Simulation summary

Compound & Symmetry & Theory & Result \\
\hline
LiAgCaPbBr6 & R3 & DFT-r2SCAN & εs 11.5 \\
ScZr4 & I4/m & DFT-HSE06 & bulk elastic modulus 83 GPa \\